Task: estimate the DFT (PBEsol) result for the neutral Pd(Fe) defect (next to 6 Ni, 2 Pd and 4 Pt) in Ni4PdPt4Fe3 (Pm) (24-atom cell, μi = μi(pure element)).
Answer: formation enthalpy 0.3 eV

Q: What does hybrid DFT (HSE06) give for the SnCo2Zr2(110) surface (Cmmm) (film 11.2 angstroms in thickness)?
A: The electronic density of states near the Fermi level (within about 0.2 eV) is 0.545 states/eV per atom.

Task: estimate the SCAN+rVV10 result for a neutral Se interstitial in NaCr5Se8 (C2/m) (28-atom cell, from the pure elements) (remark: doubtful: it includes the strain energy of another functional's geometry).
Answer: formation enthalpy 1.2 eV

Q: What does hybrid DFT (HSE06) give for the Ga(Zn) defect in wurtz-stannite ZnCu2SiS4 (site fraction 1/4)?
A: The lattice constant a is 7.501 angstrom, the lattice parameter b is 6.441 angstrom, the c lattice constant is 6.146 angstrom, the ⟨d⟩ from the doped site to its 4 NNs is 2.481 angstrom and the relative change in volume per atom is 1.255 %.

Task: estimate the HSEsol result for the (100) surface of In3P2As (C2) (6.3 Å film).
Answer: CBM depth below vacuum 4.3 eV

Task: estimate the HSE06+D3(BJ) result for the neutral V(Sn) defect (next to 3 S and 3 Se) in SnTiSSe3 (P3m1) (36 atoms per supercell).
Answer: computed width of the largest electronic gap close to EF 0.528 eV and computed energy gap between occupied and unoccupied states 0.528 eV

Task: estimate the PET-OMat-S (machine-learned potential) result for the neutral V(Cl) defect (site 1 of 2) in SnSrNa2Cl6 (R3) (30-atom cell, μi = μi(pure element)).
Answer: formation enthalpy 3.6 eV

Q: What does WC give for a (0001)-oriented film of Ir (with a thickness of about 13 Å)?
A: The work function Φ is 5.6 eV.

Q: What does r2SCAN-L give for the Ag3Pd(0001) surface (P63/mmc) (film 11.6 angstroms in thickness) (remark: doubtful: it includes the strain energy of another functional's geometry)?
A: The surface energy σ is 0.9 J m-2.

Q: What does DFT (PBEsol) give for the neutral V(Ni) defect in NiPt2Cs2Se4 (Fmmm) (36 atoms per supercell) (remark: doubtful: the moment doesn't fit the electron count, so bands are partly filled on this k-mesh)?
A: The total magnetic moment per cell is 1.583 μB and the maximum local spin moment is 0.173 μB.

Q: What does DFT (PBEsol) give for Y2Pt2Sn (P4/mbm)?
A: The electronic density of states near the Fermi level (within about 0.4 eV) is 0.506 states/eV per atom.

Task: estimate the BLYP result for BaCu2O3 (P2/m).
Answer: electronic density of states near the Fermi level (within about 0.4 eV) 0.336 states/eV per atom

Q: What does DFT (PBEsol) give for the CuRb2Cl2Br2(110) surface (Cmce) (film 9.8 angstroms in thickness) (remark: doubtful: the run may have ended in a false, metastable or unconverged electronic or spin state)?
A: The work function Φ is 5.3 eV.

Q: What does PET-OMat-S (machine-learned potential) give for the Se(C) defect (site 2 of 2) in Hf8C3N2 (C2/m) (site fraction 1/6)?
A: The ΔE_sub is 2.5 eV.

Task: estimate the DFT (r2SCAN) result for Pt substituting for Ag in Mg2AgGaSe4 (I-42m) (1 in 8).
Answer: total magnetic moment per cell 1 μB and maximum local spin moment 0.523 μB

Q: What does DFT (PBEsol) give for the neutral Au(V) defect (site 2 of 3) in AuV5 (Cmmm) (24-site supercell, μ_Au at the Au-rich limit)?
A: The formation enthalpy is 0.3 eV.

Q: What does DFT (r2SCAN) give for a neutral Sn vacancy in Sc5Ga2Sn (Fmmm) (32-atom cell)?
A: The average outward breathing displacement of the defect's nearest neighbours is 0.018 angstrom and the max. displacement of host atoms is 0.040 angstrom.

Q: What does DFT (LDA) give for the Al2Cu2Ca(100) surface (P4/nmm) (film 4.1 angstroms in thickness) (remark: doubtful)?
A: The electronic density of states near the Fermi level (within about 0.2 eV) is 0.595 states/eV per atom.

Q: What does hybrid DFT (HSE06) give for Ga3BN4 (P-43m)?
A: The computed bandgap energy is 3.9 eV.

Q: What does MGGAC give for the BaTeO4(001) surface (P21/c) (film 13.5 angstroms in thickness)?
A: The computed bandgap energy is 3.6 eV.

Task: estimate the GW (G0W0@PBEsol) result for a neutral S vacancy (next to 1 Cd and 3 Zn) in CdZn2S3 (R3m) (24-atom cell).
Answer: computed width of the largest electronic gap close to EF 2.161 eV and computed energy gap between occupied and unoccupied states 2.161 eV

Task: estimate the RS-DDH result for BiSBr (P21/m).
Answer: computed width of the largest electronic gap close to EF 2.256 eV and computed energy gap between occupied and unoccupied states 2.256 eV
Experimentally, BiSBr (SbSI type, Pnma) has a band gap of 1.88 eV.

Task: estimate the DFT (PBEsol) result for the Ga(Al) defect (5-fold site) in Al3In5Ba2 (C222) (site fraction 1/9).
Answer: ΔE_sub -0.3 eV

Q: What does DFT (r2SCAN) give for the neutral V(Pt) defect in AlAgPtRu (F-43m) (32 atoms per supercell)?
A: The average outward breathing displacement of the defect's nearest neighbours is -0.147 angstrom and the max. displacement of host atoms is 0.351 angstrom.

Q: What does DFT (r2SCAN) give for the Al4AgCo2(11-20) surface (R3m) (film 5.6 angstroms in thickness)?
A: The electronic density of states near the Fermi level (within about 0.2 eV) is 0.512 states/eV per atom, the spin polarization around the Fermi energy is -21.21 % and the maximum local spin moment is 1.797 μB.

Q: What does HISS give for the Nb(Ta) defect in Sn3TaS7Se (P3m1) (site fraction 1/4)?
A: The electronic density of states near the Fermi level (within about 0.4 eV) is 0.144 states/eV per atom.

Q: What does WC give for the Al(Si) defect (site 1 of 4) in Si2CGe (Pmc21) (site fraction 1/16)?
A: The electronic density of states near the Fermi level (within about 0.4 eV) is 0.117 states/eV per atom.

Q: What does hybrid DFT (HSE06) give for the BiSnIn(11-20) surface (P3m1) (film 3.4 angstroms in thickness) (remark: doubtful)?
A: The electronic density of states near the Fermi level (within about 0.2 eV) is 0.419 states/eV per atom.

Task: estimate the DFT (PBEsol) result for Y2PTe (P63/mmc).
Answer: elastic tensor component C33 142.4 GPa, elastic tensor component C44 70.43 GPa, Poisson's ratio (Hill) 0.233, speed of sound (longitudinal, polycrystalline) 5.169 km/s, vt (polycrystal) 3.050 km/s and Debye characteristic temperature from elastic data 344.3 K

Task: estimate the r2SCAN+SOC result for Cr substituting for V in CaV2O6 (C2/m) (25% Cr).
Answer: total magnetic moment per cell 1 μB, maximum local spin moment 1.000 μB and maximum on-site orbital magnetic moment (absolute value) 0.007 μB

Q: What does DFT (r2SCAN) give for the neutral V(Nb) defect in RhNbP (Pnma) (24 atoms per supercell)?
A: The average outward breathing displacement of the defect's nearest neighbours is -0.015 angstrom and the max. displacement of host atoms is 0.142 angstrom.

Task: estimate the hybrid DFT (HSE06) result for a neutral O vacancy (site 2 of 2) in Tl2CO3 (C2/m) (36-atom cell, from the pure elements) (remark: doubtful: it includes the strain energy of another functional's geometry).
Answer: formation enthalpy 4.1 eV